Simulation summary

Within r²SCAN, the rubidium strontium ruthenium oxide RbSrRuO₃ (space group C2/m) is found to have a Curie Weiss temperature of -587 K.
K6AtCl5 (space group C2/m) was studied in r2SCAN shifted to the HSE06 gap + SOC, where its onset of direct absorption at 1 per μm equals 4.56 eV, its calculated onset above band gap equals 0.08 eV, its onset of direct absorption at 10 per μm equals 5.94 eV, its direct absorption at 589 nm equals 0.00 per μm and its efficiency of an ideal solar cell 0.5 μm thick by direct absorption equals 0.0 %.
Within r2SCAN+rVV10, C10H12CdN10O4S2 (space group P21/c) is found to have an electrons per atom (filled shells, N 2p) of 3.3, a band centre from the valence band top (filled shells, N 2p) of -4.49 eV, an electrons per atom (filled shells, H 1s) of 0.6, a band centre from the valence band top (filled shells, H 1s) of -6.19 eV, an electrons per atom (filled shells, S 3p) of 4.4 and a band centre from the valence band top (filled shells, S 3p) of -1.71 eV.
Within r2SCAN+rVV10, the rubidium barium lead antimonide Rb₂BaPbSb₂ (space group Pmc2₁) is found to have a mean Bader basin volume (Rb) of 31.8 Å³, a mean Bader basin volume (Ba) of 31.4 Å³, a mean Bader basin volume (Pb) of 38.0 Å³ and a mean Bader basin volume (Sb) of 54.1 Å³.
Y₂NS (space group R3m) was studied in r²SCAN, where its unscreened plasma energy of free electrons equals 2.61 eV, its least unscreened plasma energy over polarisations equals 1.83 eV, its lowest plasmon equals 0.86 eV, its interband onset equals 1.15 eV, its width of clear window above plasmon equals 0.29 eV and its sunlight absorbed by an opaque piece equals 69 %.
the rubidium chromium tin selenide Rb₂Cr₂SnSe₆ (space group C2/m) was studied in r2SCAN+rVV10, where its mean Bader charge (Rb) equals 0.80 e, its mean Bader charge (Cr) equals 1.29 e, its mean Bader charge (Sn) equals 1.39 e and its mean Bader charge (Se) equals -0.93 e.
Within r²SCAN, MnNiPtAl (space group I-4m2) is found to have a net moment of 1.15 μB/atom.
the strontium zinc silicide Sr₃Zn₃Si (space group C2/m) was studied in r²SCAN, where its wavelength (dip in reflectance) equals 490 nm and its reflectance (dip in reflectance) equals 43 %.
the potassium thallium calcium chloride K₂TlCaCl₆ (space group P2₁/c) was studied in r2SCAN+rVV10, where its mean Bader basin volume (K) equals 21.2 Å³, its mean Bader basin volume (Tl) equals 23.0 Å³, its mean Bader basin volume (Ca) equals 13.0 Å³ and its mean Bader basin volume (Cl) equals 34.5 Å³.
LuPdGa intermetallic (space group Pnma) was studied in r²SCAN, where its volume equals 18.6 Å³/atom.
Within r²SCAN, Ca2Ag7Zn (space group P-4m2) is found to have a calculated band gap of 0.00 eV.
Within r²SCAN, Hf₆IrSn₂ intermetallic (space group P6̄2m) is found to have a plasma frequency of 4.13 eV, a rms Fermi velocity of 4.70 ×10⁵ m/s, a resistivity times mean free path of 14.0 ×10⁻¹⁶ Ω m², a lowest plasma frequency of 1.93 eV, a highest plasma frequency of 6.60 eV and a resistivity times mean free path along best axis of 5.63 ×10⁻¹⁶ Ω m².